Calculated properties

The recoil ejection of ZnCl from the surface of wz-ZnO(10-10) surface, modified from bare by replacing O with 2 Cl (4.5 nm⁻²) (ZnCl (bridging ligands included) kicked normal to and out of the surface, 1 Zn-O, 2 Zn-Cl and 1 Cl-Zn bonds to the surface, Zn lying 1.23 Å below the top atom, 1.34 nm² lateral cell, 0 K) was studied in r2SCAN molecular dynamics (remark: not checked against measurements; may be off, as the trajectory didn't conserve energy well), where its est. post-escape outward K.E. of Zn2Cl4 (recoil energy 9.182 eV) equals 0.08 eV.